First-principles data

AlAs (space group F-43m) doped with 3.4×10²⁰ cm⁻³ Si occupying 1.56% of the Al sublattice, neutral dopants arranged periodically, fixed undoped r2SCAN cell, without spin-orbit interaction
functional: r2SCAN meta-GGA
remark: the same calculation in HSE06 missed its lab check
calculated change in the band gap on doping (between the host-like band edges): -0.023 eV

the transition state of the gas-phase abstraction Pt(MeCp)(CH3)3 + Br → Pt(cyclo[C(CH2)CHCHCHCH])(CH3)3 + HBr, doublet path
functional: ωB97X-D3(BJ)
C-H distance (breaking bond): 1.58 Å
C-H Mayer bond order (breaking bond): 0.29
Br-H distance (forming bond): 1.54 Å
Br-H Mayer bond order (forming bond): 0.74

Ga/Ta-substituted SrZrO3 in the perovskite structure (1 Zr-site Ga and 1 Zr-site Ta per 8 f.u.), lowest-energy configuration found, zero stress, space group P-1, pseudocubic axes with a ≤ b ≤ c
functional: PBEsol on r²SCAN+rVV10 geometries
remark: this method missed its lab check
optical permittivity along a: 4.67
optical permittivity along b: 4.69
optical permittivity along c: 4.66

the reaction HCOOH* → HCO* + OH* on Ir(111) precovered with 1.9 hfac per nm², 1.61 nm² cell, hfac: hexafluoroacetylacetonate
functional: harmonic transition-state theory on r²SCAN+rVV10//rev-vdW-DF2
remark: the same calculation in rev-vdW-DF2 missed its lab check on clean surfaces' barriers; the layer rearranges into a higher form than its reference, and a lower one may exist
log10 of the backward rate constant in s⁻¹ (300 °C, per site at unit coverages): 9.1

surface-hydroxylated m-ZrO2(-111) (4.5 OH_br/nm²), C atom (in C4H11N2Zr; bonded to 2 H, N and Zr, and to Zr of the surface) of the adsorbed product of the step O-Zr(NMe2)3* → O-Zr(NMe2)(NMeCH2)* + HNMe2 (earlier: Zr(NMe2)4 binds at O-H and loses NMe2 as HNMe2), coverage = 0.75/nm2
functional: r²SCAN ΔSCF on r²SCAN+rVV10 geometries
remark: its lab check passed, but had no case like this; the product may have lower forms
core-level C 1s binding energy (from the vacuum level of the adsorbate-free surface, calibrated to one measured line): 288.51 eV

bare Rh(111), ordered monolayer of C6H6O (R-OH → RO* + ½ H2, R = phenyl), 4.02 molecules per nm², 2 per cell
functional: r²SCAN+rVV10 on rev-vdW-DF2 geometries
remark: not checked against measurements; a ring has leant over, and binds through its carbons
reaction energy per molecule (from the uncoated surface and the gas, negative if favourable): -1.44 eV

OH-terminated amorphous SiO2 (4.1 OH nm⁻²), band of the Hf-Cl stretch of Cl bonded to Hf (mixed with the torsion of OH bonded to Si; 2 modes per cell) at the reacting site after the step O-H* + HfCl4 → O-HfCl3* + HCl, in-plane cell area of 1.5 nm²
functional: r²SCAN+rVV10
remark: one small patch, and a learned potential made the glass; the product may have lower forms; less sure, as it couples to atoms that were held
share of the named motion in the band: 49 %

wurtzite Al0.86B0.14N(0001) capacitor with Mo-terminated MoN(0001) electrodes under short-circuit boundary conditions, 8 cation planes thick, ordered alloy with zigzag chains of the rarer cation, NiAs-type MoN strained to fit the film, single domain, at the interface that the polarization points away from
functional: r²SCAN+rVV10
remark: not checked against measurements; the electrode is strained by up to 6.4%; an interface reacted
areal density of contacts from the film's N to the electrode's Mo: 23.3 per nm²
shortest length of contacts from the film's N to the electrode's Mo: 2.17 Å
mean length of contacts from the film's N to the electrode's Mo: 2.35 Å
areal density of contacts from the film's Al to the electrode's Mo: 23.3 per nm²
shortest length of contacts from the film's Al to the electrode's Mo: 2.70 Å
mean length of contacts from the film's Al to the electrode's Mo: 2.98 Å

Al2O3(0001) (α phase) with a fluorinated surface of 5.1 terminal and 5.1 bridging F per square nanometre, etch step *AlF2 + HCl(g) → *AlF2-Cl + H (on 1 O) (HCl splitting its H-Cl bond), simulation cell of 1.37 nm²
functional: RPBE//r²SCAN+rVV10
remark: not checked against measurements
activation barrier (from the adsorbed state): 0.75 eV
transition-state energy (relative to the separated reactants): 0.89 eV
reverse barrier: 0.70 eV
overall barrier (largest rise from any state to a later one): 0.89 eV

adsorbed O3 on clean IrO2(110), molecular adsorption, coverage 0.83 nm⁻²
functional: r²SCAN+rVV10
remark: this method missed its lab check; the thin slab distorts
adsorption energy (negative if bound): -3.89 eV

W substituting for Ir at the Σ5 (310)[001] symmetric tilt grain boundary in CsCl-type IrAl, one solute atom per 0.85 nm²
functional: r2SCAN meta-GGA
remark: not checked against measurements
free-surface segregation energy from a substitutional site in bulk IrAl (negative if bound) (solute left where the cleavage finds it): 0.95 eV

amorphous gallium zinc oxide with an atomic Ga:Zn ratio of 5:1, O atom (bonded to 3 Ga; 3.94 Å from the defect) at an O vacancy (charge +2; the missing O was bonded to 3 Ga; nearest metals Ga at 2.0 Å, Ga at 2.1 Å, Ga at 2.7 Å, Ga at 2.7 Å and Zn at 3.2 Å)
functional: LAK on r²SCAN geometries
remark: such values missed their lab check; a learned potential made the glass
quadrupole coupling C_Q of ¹⁷O: 5.21 MHz

C [Fd-3m], Mn on C's site, charge +1, spin 1, about C3v symmetry, nucleus: Mn with 12 C at 1.77 to 2.56 Å, part of the defect and with the most spin
functional: r²SCAN on HSE06 geometries
net spin on the atom (in its Voronoi cell): 2.058 electrons

c-indium sesquioxide, N(O)–H(i) pair, μ_tot(q = +1) = 1 μB, μ_tot(q = 0) = 0 μB, q = 0 in a metastable atomic configuration
functional: r2SCAN meta-GGA
remark: one charge is never the lowest (negative U); this method missed its lab check
transition level above valence band (+1/0): 0.89 eV
transition level below conduction band (+1/0): 0.78 eV

rock-salt MgO with 1 Ge for Mg and 1 Mg vacancy in 16 formula units, lowest arrangement found, stress-free, space group I4/mmm, pseudocubic axes a ≤ b ≤ c
functional: r²SCAN+rVV10
remark: this method missed its lab check
soft-mode frequency along a: 354 cm-1
soft-mode frequency along b: 354 cm-1
soft-mode frequency along c: 422 cm-1
soft-mode share of the ionic permittivity along a: 0.27
soft-mode share of the ionic permittivity along b: 0.27
soft-mode share of the ionic permittivity along c: 0.53

the gas-phase dissociative electron attachment e⁻ + CrCp(CO)(NO) → CrCp(CO) + NO⁻
functional: B2GP-PLYP-D3(BJ)//ωB97X-D3(BJ)
remark: not checked against measurements
thermochemical threshold energy at 0 K: 1.37 eV